Simulation summary

4H-SiC (space group P63mc), C on Si's site next to F on C's site, 4H polytype, charge 0, spin 1/2, on the hexagonal site of Si and the quasi-cubic site of C, about Cs symmetry, nucleus: Si with 4 C at 1.88 to 1.91 Å, 2.8 Å from the atom with the most spin, mean of 2 alike
functional: HSE06
remark: the isotropic part lacks core polarization
²⁹Si HFC Axx (principal value of smallest magnitude): -20.7 MHz
²⁹Si principal hyperfine coupling constant (intermediate in magnitude): -21.2 MHz
silicon-29 hyperfine interaction along the principal axis of strongest coupling: -26.6 MHz